DFT results

Q: What does PBE0-D3(BJ)//ωB97X-D3(BJ) give for the gas-phase dissociative electron attachment e⁻ + IrI(CO)3 → IrI(CO)2⁻ + CO (remark: not checked against measurements)?
A: The thermochemical threshold energy at 0 K is -0.54 eV.

Q: What does HSE06 give for a C(Si)-Oᵢ pair in α-quartz O₂Si [P3₂21] (most stable configuration of each charge state) (remark: the supercell may bias an open shell's anisotropy; not checked against measurements)?
A: The lowest principal value of the elastic dipole (positive if it expands the crystal) (charge +1, Fermi level at the valence band top) is -9.5 eV, the middle principal value of the elastic dipole (positive if it expands the crystal) (charge +1, Fermi level at the valence band top) is -4.5 eV and the highest principal value of the elastic dipole (positive if it expands the crystal) (charge +1, Fermi level at the valence band top) is 8.3 eV.

Q: What does r2SCAN give for the Na(Al) defect in 2H-AlN (most stable configuration of each charge state) (remark: not checked against measurements)?
A: The lowest principal value of the elastic dipole (positive if it expands the crystal) (charge -1, Fermi level at the valence band top) is 5.5 eV, the middle principal value of the elastic dipole (positive if it expands the crystal) (charge -1, Fermi level at the valence band top) is 15.3 eV and the highest principal value of the elastic dipole (positive if it expands the crystal) (charge -1, Fermi level at the valence band top) is 17.9 eV.

Task: estimate the r2SCAN on r2SCAN+rVV10 geometries result for Nb dopant on the Hf site at the 180° (100) domain wall in orthorhombic Pca2_1 HfO₂ (same tetragonal distortion in both domains, no polar-layer offset, q = +1, defect at nonpolar parent coordinates (0, 0, 0), 51 Å² of DW per defect) (remark: not checked against measurements; uncorrected for its images' field, which can attract the wall).
Answer: size of its energy difference between the two domains 0.004 eV

Task: estimate the TASK on r2SCAN geometries result for bulk Si (Fd-3m) containing As_Si defects at a site fraction of 0.781% (3.9×10²⁰ cm⁻³) (neutral dopants arranged periodically, fixed undoped r2SCAN cell, without spin-orbit interaction) (remark: not checked against measurements).
Answer: number of free electrons per dopant 1

Task: estimate the ωB97X-D3(BJ) result for gaseous ZrS⁻ (doublet, anion of: zirconium monosulfide).
Answer: zero-point energy 0.032 eV and harmonic wavenumber 511 cm-1

Q: What does r2SCAN on r2SCAN+rVV10 geometries give for a Cl atom (bonded to 3 W of the surface) of the adsorbed product of the step MoO2Cl2 → MoO2Cl* + Cl* on adsorbate-free W (110) facet (surface coverage 0.88 nm⁻²) (remark: the product may have lower forms)?
A: The Bader charge of Cl (ground state) is -0.61 e, the Bader charge of Cl (with the core hole, counting its charge) is -0.11 e and the adsorbate's gain of Bader electrons with the core hole (which overstates the charge transfer) is 0.56.

Task: estimate the r2SCAN+rVV10//rev-vdW-DF2 result for the reaction Al(dmap)I2* → Al(dmap)I* + I* on Al-terminated θ-CuAl2(001) (dmap: 1-dimethylamino-2-propoxide) (remark: the same calculation in rev-vdW-DF2 missed its lab check).
Answer: activation barrier from the adsorbed reactant 0.09 eV and energy of the transition state relative to the gas-phase reactant -2.09 eV

Q: What does r2SCAN+rVV10 with HSE06 band edges give for the B(S) defect in wurtzite CdS (remark: a further charge may be stable)?
A: The highest stable charge is 3 e and the lowest stable charge is -1 e.

Q: What does HSE06 give for a Ga dangling bond (backed by two As and one O) with added OH near the interface of Al2O3 on cation-terminated In0.5Ga0.5As(001) (0.4 Å below interface 1 on the In₀.₅Ga₀.₅As side, top Al₂O₃/cation-terminated In₀.₅Ga₀.₅As(001) interface) (remark: one site in one model; shallow levels aren't counted; a lower structure may be missing)?
A: The stable charge across the gap of In0.5Ga0.5As is 0.00 e.

Task: estimate the r2SCAN+rVV10 result for carbon-doped Hf₀.₅Zr₀.₅O₂, monoclinic P21/c polymorph, 6.25% cation-site doping (zero external stress, random alloy modelled by one Hf₁₅Zr₁₅C₂O₆₄ SQS) (remark: not checked against measurements).
Answer: mean optical permittivity 4.56

Task: estimate the transition-state theory on r2SCAN+rVV10 result for the reaction Si-O + H2 → Si-H + H-O of one molecule with one Si-O bond in phosphosilicate glass with one P to eight Si (modelled as Si32P4O74) (at one 1.62 Å bond picked as typical, with the attacked Si bonded to 4 O, and the leaving O to 2 Si at an angle of 148° to the bond) (remark: not checked against measurements; the glass is a bond-switching model; no tunnelling or back reaction).
Answer: log10 of the prefactor in s⁻¹ (including the zero-point term, 25 °C) 11.7, log10 of the rate constant in s⁻¹ (once the molecule is beside the bond, 400 °C) -8.5, log10 of the rate per bond in s⁻¹ (in equilibrium with the gas at 1 bar, 400 °C) -14.6, log10 of the prefactor in s⁻¹ (including the zero-point term, 400 °C) 11.5, log10 of the rate constant in s⁻¹ (once the molecule is beside the bond, 900 °C) -0.1 and log10 of the rate per bond in s⁻¹ (in equilibrium with the gas at 1 bar, 900 °C) -5.6

Task: estimate the ωB97M-V//ωB97X-D3(BJ) result for gaseous CH3CHOC(O)CH3 (remark: not checked against measurements).
Answer: adiabatic electron affinity 0.41 eV

Q: What does r2SCAN+rVV10 give for w-Al₀.₆₇Sc₀.₃₃N:Ga with Ga at 16.7% of cation sites (film orientation (0001), +1% biaxial strain, Al₂₄Sc₁₆Ga₈N₄₈ simulation cell, one quasi-random structure) (remark: not checked against measurements)?
A: The lattice constant a is 3.302 Å and the lattice constant c is 4.986 Å.

Task: estimate the RPBE result for a single Mo adatom at a close-packed Mo(110) step with Ni occupying half of the edge sites in alternation (remark: the same calculation in r2SCAN+rVV10 missed its lab check on metal adatoms; the adatom is metastable, as it's lower once it enters or rearranges the surface; the added element's arrangement is assumed).
Answer: adsorption energy at the step's foot, from the free atom (negative if bound) -5.176 eV

Task: estimate the ωB97M-V//ωB97X-D3(BJ) result for N atom loss from gas-phase HC₃N⁻ to give CHCC⁻ (parent molecule: cyanoacetylene) (remark: not checked against measurements; a ground state's spin is unsure).
Answer: dissociation energy at 0 K 6.62 eV

Task: estimate the HSE06 at r2SCAN's lattice result for a B(C)-Fᵢ pair in 4H-CSi [P6₃mc] (4H polytype, charge 0, Cs symmetry, local vibrational mode: the highest of 2, shared by the defect's B and F) (remark: may lie within the host's longitudinal optical band).
Answer: harmonic wavenumber 1021 cm-1

Task: estimate the transition-state theory on optB88-vdW//r2SCAN+rVV10 result for (2,4-dimethylpentadienyl)(ethylcyclopentadienyl)ruthenium adsorbed on 2×1-reconstructed Si(100) with both atoms of each dimer terminated by one H apiece (in-plane cell area 1.18 nm², pressure of the gas 10 Pa) (remark: not checked against measurements; crowded by its periodic images).
Answer: log10 of the equilibrium fractional coverage by the intact molecule, ignoring reactions (250 °C) -6.3

Q: What does r2SCAN+rVV10 give for the N adatom on hydroxylated monoclinic HfO₂(001) with 7.6 bridging OH per nm² (coverage of 0.95 nm⁻²) (remark: a bond of the surface opens)?
A: The deformation energy of the surface is 3.21 eV, the interaction energy of the deformed adsorbate and surface is -4.80 eV, the nonlocal dispersion term of the adsorption energy is -0.13 eV, the zero-point energy change on adsorption is 0.11 eV and the highest harmonic wavenumber of the adsorbate is 1198 cm-1.

Q: What does rev-vdW-DF2 give for Al(CH₃CH(CH₂)CH₃)3* + Ta(CH₃)₃Cl₂* → Al(CH₃CH(CH₂)CH₃)3Cl* + Ta(CH₃)₃Cl* on the Al-terminated Al₃Ta(110) surface?
A: The Ta-Cl distance in the transition state (breaking bond) is 3.07 Å, the Al-Cl distance in the transition state (forming bond) is 3.81 Å, the magnitude of the transition state's imaginary frequency (rigid slab) is 66 cm-1, the net Bader charge on the adsorbate in the transition state is -2.28 e and the zero-point correction to the forward barrier is 0.06 eV.

Task: estimate the LAK on r2SCAN geometries result for an O atom (bonded to 2 In and 2 Zn at 1.91 to 2.28 Å) in amorphous phase of In-Ga-Zn-O with 4:1:1 cation stoichiometry (sample 4, generated by quenching, no defect introduced) (remark: such values missed their lab check; a learned potential made the glass).
Answer: quadrupole coupling C_Q of ¹⁷O 1.97 MHz

Q: What does HSE06-D3(BJ)//r2SCAN+rVV10 give for the etch step HBr(g) → Br (on 1 Ti) + H (on 1 O) (HBr splitting its H-Br bond, starting over Ti and O) on fluorinated anatase TiO2(001), with 4.7 terminal F per nm² (surface unit cell of 1.28 nm²) (remark: not checked against measurements)?
A: The adsorption energy before reaction (negative if bound) is -0.37 eV and the reaction energy (from the separated reactants to the product) is -0.75 eV.

Q: What does r2SCAN+rVV10 give for a polar o-phase (Pca21) Hf₀.₅Zr₀.₅O₂ (001) film with 6 layers of metal ions and vacuum on both sides (P ∥ c, alternating Hf/Zr planes, 1 × (OH⁻ on the P+ face, H⁺ on the P− face) adsorbed per 26 Å²) (remark: not checked against measurements; rough, as the bare film leaves this phase)?
A: The energy change from the bare film (per pair of charges put on the faces, taking up H2O, negative if favorable) is -1.454 eV.

Task: estimate the ωB97M-V//ωB97X-D3(BJ) result for gaseous Ni(C2Me2)(CO) (name: (2-butyne)(carbonyl)nickel) (remark: not checked against measurements).
Answer: adiabatic ionization energy 6.41 eV

Q: What does r2SCAN+rVV10 give for one HCl molecule in a-SiCN:H with 39 at.% H (modeled as Si₃₆N₂₂C₂₈H₅₄) (in one cell's bottleneck (nearest atom of the empty glass 1.8 Å from its center), at the TS, where the tightest contact is H···H at 1.83 Å) (remark: the glass is a bond-switching model; for the intact gas, which may also react with the glass; what the saddle joins is unconfirmed; the top is approximate, as no saddle converged)?
A: The harmonic wavenumber of the guest with the glass held still (highest mode) is 2680 cm-1, the harmonic wavenumber of the guest with the glass held still (2nd highest mode) is 420 cm-1, the harmonic wavenumber of the guest with the glass held still (3rd highest mode) is 350 cm-1, the harmonic wavenumber of the guest with the glass held still (4th highest mode) is 150 cm-1 and the harmonic wavenumber of the guest with the glass held still (5th highest mode) is 80 cm-1.

Task: estimate the harmonic transition-state theory on optB88-vdW//rev-vdW-DF2 result for N₂H₄* → NH₂NH* + H* on Rh(211) (remark: the same calculation in rev-vdW-DF2 missed its lab check on barriers).
Answer: log10 of the forward rate constant in s⁻¹ (200 °C) 7.0, log10 of the forward rate constant in s⁻¹ (300 °C) 8.1, log10 of the forward rate constant in s⁻¹ (400 °C) 8.8, log10 of the backward rate constant in s⁻¹ (300 °C, per site at unit coverages) 4.5 and log10 of the reaction probability per collision from the gas (300 °C) 0.0

Q: What does LDA on PBEsol geometries give for randomly placed P atoms on Si sites in WSi2 [I4/mmm] (12.2 per 100 lattice sites, or 18% of the Si sites)?
A: The density of states at the Fermi level is 0.23 states/(eV atom).

Q: What does r2SCAN+rVV10 give for the reaction [CH3O3S]* + HfCp(NMe2)3 → NMe2* + [CH3O3S]Hf(C5H5)(NMe2)2 (HfCp(NMe2)3 = (cyclopentadienyl)tris(dimethylamido)hafnium) at a full inhibitor layer of methanesulfonic acid (bound by MeSO3H + NH2* → CH3SO3* + NH3; 3.4 per nm²) on a-Si₃N₄ with an areal density of 4.3 per nm² for NH₂ and 4.3 per nm² for NH (1.16 nm² surface unit cell) (remark: not checked against measurements; from a constrained structure, not a true saddle; its edge-sharing tetrahedra may be unusually reactive; one patch of a glass that a learned potential made; the slab has a lower form)?
A: The transition-state energy (relative to the separated reactants) is 3.27 eV and the activation barrier (from the adsorbed state) is 4.08 eV.

Task: estimate the LAK on r2SCAN geometries result for an O atom (bonded to 1 In, 1 Ga and 2 Zn; 3.55 Å from the defect) at an O vacancy holding one H (charge -1; as H on metal; the missing O was bonded to 2 In and 1 Ga; nearest metals Ga at 1.7 Å, In at 2.1 Å, Zn at 2.7 Å, In at 3.4 Å and Zn at 3.5 Å) in amorphous phase of In-Ga-Zn-O with 4:2:3 cation stoichiometry (remark: such values missed their lab check; a learned potential made the glass; it may ionize in a larger cell; metals trap two of the electrons, and in HSE06 such forms are almost never as stable as charge +1; includes a lasting rearrangement of the glass).
Answer: quadrupole coupling C_Q of ¹⁷O -3.05 MHz

Q: What does PBEsol give for orthorhombic (oIII, Pca2_1) ZrO₂ with 3.12% of its oxygen sites left vacant without charge compensation (epitaxial (111) film, -2% in-plane biaxial strain, Zr₃₂O₆₂ supercell, single domain, 1 = long axis, 3 = direction of P with fluorite as reference) (remark: not checked against measurements)?
A: The elastic constant C44 is 84 GPa, the elastic constant C55 is 96 GPa and the elastic constant C66 is 131 GPa.

Task: estimate the LC-ωPBE-D3(BJ)/SMD//B3LYP-D4 result for the aqueous cleavage of the Si-O bond of Si(OH)2-O in the ring Si(OH)2O(Si(OH)2O)2 (a cluster model of strained SiO2) by water (helped by H3PO4) (3 additional explicit water molecules, 1 M etchant, associative mechanism) (remark: this method missed its lab check; the change with temperature is unreliable).
Answer: log10 of the Eyring rate per bond in s⁻¹ (80 °C, 1 mol/L of etchant) 0.7 and log10 of the Eyring rate per bond in s⁻¹ (160 °C, 1 mol/L of etchant) 0.5

Q: What does RPBE on r2SCAN geometries give for amorphous Ru₇₂B₂₈ with one ruthenium atom removed (sample mean, one value per site) (remark: not checked against measurements; a learned potential made the glass; sites were chosen for an easy hop of the host's atom)?
A: The barrier for a neighbouring Ru atom to hop in is 0.71 eV.